DFT results

With LAK on r2SCAN geometries, we obtain for a Zn atom (bonded to 4 O; 3.59 Å from the defect) at an O vacancy holding one H (charge +1; as H on metal; the missing O was bonded to 1 In and 3 Zn; nearest metals Zn at 1.8 Å, In at 2.1 Å, Zn at 2.3 Å, Zn at 2.5 Å and Zn at 3.6 Å) in amorphous phase of In-Ga-Zn-O with 1:1:2 cation stoichiometry (remark: such values missed their lab check; a learned potential made the glass) a quadrupole coupling C_Q of ⁶⁷Zn of -16.6 MHz.
With r2SCAN meta-GGA, we obtain for a Zn atom (bonded to 5 O; 2.64 Å from the defect) at interstitial H (charge +1; as a hydroxyl; nearest metals Ga at 2.4 Å, Zn at 2.5 Å, Zn at 2.6 Å, Ga at 2.8 Å and Zn at 3.1 Å) in amorphous Ga-Zn oxide (Ga:Zn = 1:2) (remark: such values missed their lab check; a learned potential made the glass) a quadrupole coupling C_Q of ⁶⁷Zn of 34.9 MHz and a field-gradient asymmetry η of 0.38.
With r2SCAN with semicore states, we obtain for a Zn atom (bonded to 4 O at 1.88 to 2.10 Å) in a-InGaZnO₄ model prepared by cooling at 3 K/ps (quenched, defect-free, sample ID 4) (remark: such values missed their lab check; a learned potential made the glass) a quadrupole coupling C_Q of ⁶⁷Zn of 34.6 MHz.
With LAK on r2SCAN geometries, we obtain for a Zn atom (bonded to 4 O; 2.33 Å from the defect) at an O vacancy holding one H (charge -1; as H on metal; the missing O was bonded to 1 In, 1 Ga and 2 Zn; nearest metals In at 1.4 Å, In at 2.1 Å, In at 2.1 Å, Zn at 3.0 Å and Ga at 3.4 Å) in amorphous In-Ga-Zn oxide (In:Ga:Zn = 4:2:3) (remark: such values missed their lab check; a learned potential made the glass; metals trap two of the electrons, and in HSE06 such forms are almost never as stable as charge +1) a quadrupole coupling C_Q of ⁶⁷Zn of 32.5 MHz.